First-principles data

Q: What does LDA give for CuGa3P2Se2 (P-4m2)?
A: The lowest optical phonon at the zone centre (negative if imaginary) is 58.26 cm⁻¹.

Task: estimate the GFN1-xTB (tight binding) result for thallium gallium aluminum arsenide (TlGaAl$_3$As$_5$) (Imm2).
Answer: lowest optical phonon at the zone centre (negative if imaginary) 20.48 cm⁻¹

Task: estimate the PBEsol result for intermetallic AuCu$_3$Zn$_4$ (P4/mmm) (+3% [100]/[001] shear strain).
Answer: lowest optical phonon at the zone centre (negative if imaginary) 80.78 cm⁻¹

Q: What does PBEsol give for ZnCd$_5$S$_4$Se$_2$ (Cm)?
A: The lowest optical phonon at the zone centre (negative if imaginary) is 36.46 cm⁻¹.

Q: What does PET-MAD-S 1.6 (machine-learned potential) give for Mg2Pb2SnS5 (R3m) (at 2 GPa)?
A: The lowest optical phonon at the zone centre (negative if imaginary) is 38.46 cm⁻¹.

Task: estimate the PBEsol result for copper cadmium aluminum selenide (CuCdAlSe$_3$) (Cm).
Answer: lowest optical phonon at the zone centre (negative if imaginary) 45.36 cm⁻¹, mean lattice thermal conductivity at 300 K 4.877 W/(m K) and mean lattice thermal conductivity at 300 K with a single isotope of each element 4.927 W/(m K)

Q: What does r2SCAN+rVV10 give for Sn$_2$STe (R-3m) (at a pressure of 2 GPa)?
A: The lowest optical phonon at the zone centre (negative if imaginary) is -36.47 cm⁻¹.

Q: What does PBEsol give for cadmium zinc oxide (CdZn$_3$O$_4$) (P-4m2)?
A: The lowest optical phonon at the zone centre (negative if imaginary) is 62.26 cm⁻¹.

Task: estimate the SevenNet-l3i5 (machine-learned potential) result for La4Sc4SeS (C2/m).
Answer: lowest optical phonon at the zone centre (negative if imaginary) 43.90 cm⁻¹

Task: estimate the LDA result for intermetallic RuRh$_3$ (Pmmm).
Answer: lowest optical phonon at the zone centre (negative if imaginary) 154.8 cm⁻¹

Task: estimate the PET-OMat-S (machine-learned potential) result for hexagonal perovskite Ba$_5$Ta$_4$O$_{15}$ (-0.8% uniaxial deformation along [1-100]).
Answer: lowest optical phonon at the zone centre (negative if imaginary) 57.90 cm⁻¹

Q: What does PBEsol give for lutetium platinum germanide (LuPtGe$_3$) (I4mm)?
A: The lowest optical phonon at the zone centre (negative if imaginary) is 22.65 cm⁻¹.

Task: estimate the PBEsol result for Pb7Sn3 (C2/m).
Answer: lowest optical phonon at the zone centre (negative if imaginary) 23.94 cm⁻¹

Task: estimate the PBEsol result for intermetallic TiPt$_2$Ni (P4/mmm) (lattice fixed to that of ZrPt$_2$Ni).
Answer: lowest optical phonon at the zone centre (negative if imaginary) 63.68 cm⁻¹

Task: estimate the r2SCAN+rVV10 result for germanium(II) telluride (GeTe) (R-3m).
Answer: lowest optical phonon at the zone centre (negative if imaginary) 52.26 cm⁻¹

Q: What does PBEsol+D3(BJ) give for BaRaCaTeO$_6$ (F-43m)?
A: The lowest optical phonon at the zone centre (negative if imaginary) is 60.85 cm⁻¹, the mean electronic relative permittivity is 4.080, the long-wavelength refractive index (mean over directions) is 2.020 and the birefringence (extraordinary less ordinary index) is 0.000.

Task: estimate the PBEsol result for rubidium lithium thallium chloride (Rb$_2$LiTlCl$_6$) (Fm-3m) (lattice fixed to that of Cs$_2$LiTlCl$_6$).
Answer: lowest optical phonon at the zone centre (negative if imaginary) -40.30 cm⁻¹, mean electronic relative permittivity 3.332, long-wavelength refractive index (mean over directions) 1.825 and birefringence (extraordinary less ordinary index) 0.000

Q: What does PBEsol give for Ca4Bi6O13 (Amm2) (at 5 GPa)?
A: The lowest optical phonon at the zone centre (negative if imaginary) is 54.05 cm⁻¹.

Q: What does r2SCAN+D3(BJ) give for 1T-tantalum(IV) selenide (+1% uniaxial deformation along [1-100])?
A: The lowest optical phonon at the zone centre (negative if imaginary) is 152.5 cm⁻¹.

Task: estimate the PBEsol result for Ga$_5$P$_4$Sb (R3m) (at a pressure of 1.5 GPa).
Answer: lowest optical phonon at the zone centre (negative if imaginary) 38.48 cm⁻¹

Q: What does PBEsol give for silicon(IV) oxide (SiO$_2$) (P2$_1$)?
A: The lowest optical phonon at the zone centre (negative if imaginary) is 37.44 cm⁻¹, the mean electronic relative permittivity is 2.226 and the long-wavelength refractive index (mean over directions) is 1.492.
In experiments on SiO2 (amorphous), the electronic permittivity is 2.098 (extrapolated from visible refractive index, refractive index dispersion). In experiments on SiO2 (quartz, P3121), the refractive index is 1.553 (at 589.3 nm, 293 K).

Task: estimate the Stillinger-Weber (force field) result for Cd$_2$Hg$_2$S$_3$Se (Pmm2).
Answer: lowest optical phonon at the zone centre (negative if imaginary) 54.44 cm⁻¹

Q: What does PET-MAD-S 1.6+D3(BJ) (machine-learned potential) give for GaAlAsSb (Pmc21)?
A: The lowest optical phonon at the zone centre (negative if imaginary) is 55.54 cm⁻¹.

Task: estimate the r2SCAN result for Sn (C2/m) (remark: metallic, and in good metals electrons carry most of the heat; the lattice part leaves out scattering by electrons, so may be too high).
Answer: lowest optical phonon at the zone centre (negative if imaginary) 27.99 cm⁻¹, mean lattice thermal conductivity at 300 K 7.319 W/(m K) and mean lattice thermal conductivity at 300 K with a single isotope of each element 7.522 W/(m K)
Measurements on Sn (β, I41/amd) find a thermal conductivity of 62.8 W/(m K) (273.15 K).

Task: estimate the PET-OMAD-S (machine-learned potential) result for intermetallic ScPt$_2$Zn (P4/mmm).
Answer: lowest optical phonon at the zone centre (negative if imaginary) 95.58 cm⁻¹

Task: estimate the PBEsol result for AlInWO₆ (P312).
Answer: lowest optical phonon at the zone centre (negative if imaginary) 108.7 cm⁻¹, mean electronic relative permittivity 5.852, long-wavelength refractive index (mean over directions) 2.419 and birefringence (extraordinary less ordinary index) 0.187

Task: estimate the MACE-MPA-0 (machine-learned potential) result for intermetallic Sc$_2$AgGa$_3$ (P3m1) (lattice fixed to that of Sc$_2$CuGa$_3$).
Answer: lowest optical phonon at the zone centre (negative if imaginary) 107.9 cm⁻¹

Q: What does PBE0+SOC give for half-Heusler NbIrGe?
A: The lowest optical phonon at the zone centre (negative if imaginary) is 208.5 cm⁻¹.

Q: What does PBEsol give for SnV$_3$C$_2$Ge$_2$ (Pmm2)?
A: The lowest optical phonon at the zone centre (negative if imaginary) is -45.66 cm⁻¹.

Task: estimate the PBEsol result for rubidium mercury scandium fluoride (RbHgScF$_6$) (P312) (-1.2% uniaxial deformation along [11-20]).
Answer: lowest optical phonon at the zone centre (negative if imaginary) 46.62 cm⁻¹, mean electronic relative permittivity 2.261 and long-wavelength refractive index (mean over directions) 1.504

Task: estimate the SevenNet-l3i5 (machine-learned potential) result for Gd₃RbK₂S₆ (C2/m).
Answer: lowest optical phonon at the zone centre (negative if imaginary) 71.96 cm⁻¹

Task: estimate the PBEsol result for francium rubidium tantalum oxide (FrRb$_2$TaO$_4$) (I-42m).
Answer: lowest optical phonon at the zone centre (negative if imaginary) -34.26 cm⁻¹, mean electronic relative permittivity 2.918, long-wavelength refractive index (mean over directions) 1.708 and birefringence (extraordinary less ordinary index) -0.005